DFT results

RPBE predicts that As at the coincidence-site interface formed by joining Cu(111) to Ru(0001) (one solute atom per 0.72 nm², matched at 13:12 surface cells, rotated by 16.1°, Ru strained by -2.7% and -2.7%) (remark: the same calculation in r2SCAN missed its lab check; an idealized interface, with no sites tried inside the Ru; the conductor would break within itself first) has a Rice-Wang change in the work of separation per solute atom (negative if embrittling) (solute on the Ru fracture surface) of -1.56 eV.
RPBE predicts that Sn solute atom in the Σ7 (321)/[1̄11] symmetric tilt GB in face-centred cubic Rh (one solute atom per 0.81 nm²) (remark: only its sign in r2SCAN was checked against measurements) has a Rice-Wang change in the work of separation per solute atom (negative if embrittling) (solute at its most stable site on either fracture surface) of -1.40 eV.
r2SCAN predicts that interstitial F at the Σ5 (310)[001] symmetric tilt grain boundary in fluorite NiSi₂ (one solute atom per 0.92 nm²) (remark: not checked against measurements; the fracture surfaces are metastable; the cut leaves faces that lie above the crystal's plain ones) has a Rice-Wang change in the work of separation per solute atom (negative if embrittling) (solute at its most stable site on either fracture surface) of -1.77 eV and a change in the work of separation per area (solute at its most stable site on either fracture surface) of -0.31 J/m².
RPBE+D4 gives C substituted for Si at the coincidence interface of bilayer graphene on Pnma NiSi(010) (one solute atom per 1.13 nm², matched at 4:21 surface cells, rotated by 12.6°, graphene strained by 2.4% and 1%) (remark: the same calculation in r2SCAN missed its lab check; an idealized interface, with no sites tried inside the graphene; a lower, rearranged form isn't counted) a Rice-Wang change in the work of separation per solute atom (negative if embrittling) (solute on the NiSi fracture surface) of -0.11 eV.
PBEsol gives Ti substituting for Si at the coincidence interface of tetragonal WSi2(110) with Ti-terminated TiN(111) (one solute atom per 0.71 nm², matched at 4:9 surface cells, rotated by 0.2°, TiN strained by 1.2% and 0.4%) (remark: the same calculation in r2SCAN missed its lab check; an idealized interface, with no sites tried inside the TiN; the conductor would break within itself first) a Rice-Wang change in the work of separation per solute atom (negative if embrittling) (solute on the WSi2 fracture surface) of -0.97 eV.
RPBE predicts that Ru-for-Si substitution at the CSL interface of tetragonal MoSi₂(110) and WC-type TaN(0001) (Ta-terminated) (one solute atom per 0.71 nm², matched at 4:9 surface cells, rotated by 0.1°, TaN strained by 2.8% and 2.5%) (remark: the same calculation in r2SCAN missed its lab check; an idealized interface, with no sites tried inside the TaN; the conductor would break within itself first) has a Rice-Wang change in the work of separation per solute atom (negative if embrittling) (solute on the MoSi2 fracture surface) of -0.12 eV.
RPBE predicts that C54 TiSi₂ with Mg substituted on Ti sites at the (131) twin boundary (one solute atom per 0.73 nm², with a the shortest axis and c the longest) (remark: not checked against measurements; may depend strongly on the coverage) has a Rice-Wang change in the work of separation per solute atom (negative if embrittling) (solute at its most stable site on either fracture surface) of -1.63 eV.
RPBE predicts that hydrogen at the coincidence-lattice interface of copper (111) with the (0001) face of β-phase Si₃N₄ (one solute atom per 0.50 nm², matched at 9:1 surface cells, rotated by 0°, Si3N4 strained by -0.3% and -0.3%) (remark: the same calculation in r2SCAN missed its lab check; an idealized interface, with no sites tried inside the Si3N4; the conductor would break within itself first; the fracture surfaces are metastable; holds only for this coverage, as the guest rebuilds the face; includes a transfer of charge that parted faces wouldn't have) has a Rice-Wang change in the work of separation per solute atom (negative if embrittling) (solute on the Si3N4 fracture surface) of -1.11 eV.
RPBE gives an Mo-site P substitution at the coincidence interface joining tetragonal MoSi₂(110) to TiN(001) (one solute atom per 1.06 nm², matched at 6:12 surface cells, rotated by 1.7°, TiN strained by 2.7% and -3.8%) (remark: the same calculation in r2SCAN missed its lab check; an idealized interface, with no sites tried inside the TiN) a Rice-Wang change in the work of separation per solute atom (negative if embrittling) (solute on the TiN fracture surface) of -0.17 eV.
PBEsol predicts that Co-for-W substitution at the (112)[11̄0] symmetric tilt grain boundary in WSi₂ with the C11b structure (one solute atom per 0.82 nm²) (remark: not checked against measurements) has a Rice-Wang change in the work of separation per solute atom (negative if embrittling) (solute at its most stable site on either fracture surface) of -1.35 eV.
r2SCAN predicts that chlorine substituted for nitrogen at the (101̄2) twin boundary in WC-structured TaN (one solute atom per 0.69 nm²) (remark: not checked against measurements) has a Rice-Wang change in the work of separation per solute atom (negative if embrittling) (solute at its most stable site on either fracture surface) of -4.22 eV, a change in the work of separation per area (solute at its most stable site on either fracture surface) of -0.98 J/m² and a free-surface segregation energy from a substitutional site in bulk TaN (negative if bound) (solute at its most stable site on either fracture surface) of -6.88 eV.
RPBE predicts that Ru-site Mo at the coincidence interface of RuAl(110) on O-terminated α-quartz SiO₂(0001) (one solute atom per 1.26 nm², matched at 10:6 surface cells, rotated by 0°, SiO2 strained by 1.1% and -1%) (remark: the same calculation in r2SCAN missed its lab check; an idealized interface, with no sites tried inside the SiO2; the partner has distorted; the host has moments that may be an artifact; the interface was relaxed in a higher electronic state; the conductor would break within itself first; the fracture surfaces are metastable; the bare oxygen-rich face may have a lower form) has a Rice-Wang change in the work of separation per solute atom (negative if embrittling) (solute on the RuAl fracture surface) of 0.21 eV.
PBEsol predicts that substitutional Mn on Al sites at the IrAl(110)/TaN(0001) interface (WC-type TaN, Ta-terminated) (one solute atom per 1.14 nm², matched at 9:16 surface cells, rotated by 5.9°, TaN strained by -0.4% and -4.2%) (remark: the same calculation in r2SCAN missed its lab check; an idealized interface, with no sites tried inside the TaN; the conductor would break within itself first) has a Rice-Wang change in the work of separation per solute atom (negative if embrittling) (solute on the TaN fracture surface) of 3.44 eV.